At the DFT (PBEsol) level, V3Ru4Zn in R-3m shows a volume of 13.1 Å³/atom.

According to PET-OMAD-S (machine-learned potential), Ru3Pd3Al5In in Cmm2 has a volume of 14.1 Å³/atom.

At the DFT (PBEsol) level, Ga3N2As in R3 shows a volume of 14.6 Å³/atom.

At the r2SCAN meta-GGA level, Ta2SC in P6_3/mmc shows a volume of 13.7 Å³/atom.